Calculated properties

AlN3Zr4 (P63/mmc), (10-10) slab
functional: r2SCAN meta-GGA
work function: 3.1 eV

CuSb3Zr5 (P63/mcm), (21-30) slab
functional: r²SCAN+rVV10
work function: 4.1 eV

Ag3In2 (P-3m1), (10-11) slab
functional: r2SCAN meta-GGA
work function: 4.2 eV

Zr2NiCu (P21/m), (20-1) surface, no spin
functional: r2SCAN meta-GGA
work function: 3.6 eV

La3Rh2 (R-3), (21-31) slab
functional: r2SCAN meta-GGA
work function: 2.8 eV

TiNb2 (Cmcm), (010) surface
functional: DFT (PBEsol)
work function: 4.4 eV

Ti2MnOs (Fm-3m), (221) surface
functional: r2SCAN meta-GGA
work function: 3.8 eV

PdAuO2 (C2/m), (10-1) surface
functional: r2SCAN meta-GGA
work function: 6.1 eV

Al2AuTi (P4/mmm), (111) slab
functional: r2SCAN meta-GGA
work function: 4.4 eV

Ru3Si2W (P4/mmm), (102) slab
functional: r2SCAN meta-GGA
work function: 4.7 eV

Au8Sn3Sr3 (Pnnm), (001) slab
functional: r2SCAN meta-GGA
work function: 3.8 eV

Ta5Nb3 (P4/mmm), (103) surface
functional: r2SCAN meta-GGA
work function: 4.4 eV